CsSrPSe₄ in P2₁/m, no. 11 / r2SCAN+rVV10 / NN P–Se separation 2.19 angstrom / NN Sr–Se separation 3.11 angstrom / NN Cs–Se separation 3.62 angstrom